Computed values

Calculations on Co<sub>5</sub>Al<sub>4</sub>Si [P4/mmm] with DFT-HSE06 (remark: doubtful) yield a volume of 11.2 Å³/atom.

With r2SCAN+SOC, we obtain for La3SbAs2 [Immm] a volume of 31.6 Å³/atom.

Calculations on MgSnP2 [I-42d] (+3.6% uniaxial strain along [110]) with DFT-r2SCAN yield a volume of 25.3 Å³/atom.

Calculations on TaNb<sub>5</sub>N<sub>6</sub> [P-6] with DFT-PBEsol yield a volume of 11.2 Å³/atom.

With DFT (LDA), we obtain for Cd2Sn2As3Sb [C2] a volume of 28.6 Å³/atom.

Calculations on LuNi<sub>2</sub>Si<sub>2</sub> [I4/mmm] with vdW-DF-cx yield a volume of 14.3 Å³/atom.

Calculations on MgCd<sub>2</sub>S<sub>2</sub>Te [P3m1] (external pressure of 6 GPa) with HISS yield a volume of 24.9 Å³/atom.

Calculations on SnSi<sub>2</sub>Ge<sub>4</sub>C [Pm] with DFT-r2SCAN yield a volume of 20.2 Å³/atom.